Calculated properties

Hf₂SSe₂Te [No. 156], -0.75% strain applied along the [112̄0] axis / HSE06+D3(BJ) / calculated band gap: 0.00 eV
AlPS3Se [P1], +1.6% biaxial strain in the (001) plane, other dimensions held / HSE06 / calculated band gap: 3.13 eV
Sr₂CdO₂ClBr [No. 107] / HSE06 / calculated band gap: 2.30 eV
Sr₂AgCu [No. 160] / HSE06 / calculated band gap: 0.00 eV